Calculations on the recoil ejection of SiH from the surface of H-passivated 2×1 Si(100) surface with each dimer atom capped by a single H (kick 25° from the outward normal at a random open azimuth to the group SiH as a whole, which has 3 Si-Si bonds to the surface and whose Si lies 1.39 Å below the highest atom, 1.18 nm² cell at 0 K, one trajectory after a recoil of 9.44 eV) with r2SCAN molecular dynamics yield a gain in potential energy (at 124.85 fs) of 7.40 eV, a gain in potential energy (at 175.49 fs) of 7.47 eV and a gain in potential energy (at 232.69 fs) of 7.68 eV.